InKSbH [#160] by HSE => theoretical Eg 1.46 eV
calcium hydride iodide (CaHI) [#129], two-dimensional crystal, 1 layer thick by rev-vdW-DF2 => theoretical Eg 3.80 eV
(100)-oriented PtCs₂F₄Cl₂ surface [#139], thickness t = 7.0 Å by HSE => theoretical Eg 3.92 eV
(001)-oriented Au₆Pd₅Cr surface [#71], thickness t = 6.0 Å by GGA-PBEsol (remark: not the ground state) => theoretical Eg 0.00 eV